Simulation summary

Task: estimate the RPBE//r2SCAN+rVV10 result for the ligand transfer F* + Si(CH3)3(NMe2) → NMe2* + SiF(CH3)3, which hands NMe2 to a top Si atom (originally bonded to 3 O and 1 F) on α-cristobalite SiO2(101), θ(F) = 4.9 nm⁻² (1.63 nm² cell) (remark: r2SCAN+rVV10 missed its lab check on barriers).
Answer: activation barrier (from the start of the path) 1.82 eV

Task: estimate the ωB97M-V//r2SCAN+rVV10 with a CCSD(T) cluster correction result for the reaction O-H* + SiH2Cl2 → O-SiH2Cl* + HCl (first ligand exchange) on Ge(100)-(2×1), with one OH and one H on each dimer, and every OH on the same side of the row (1.28 nm² cell) (remark: r2SCAN+rVV10 missed its lab check on barriers).
Answer: activation barrier (from the adsorbed state) 0.19 eV, transition-state energy (relative to the separated reactants) -0.29 eV, reverse barrier (from the adsorbed products) 0.54 eV and overall barrier (largest rise from any state to a later one, desorption included) 0.43 eV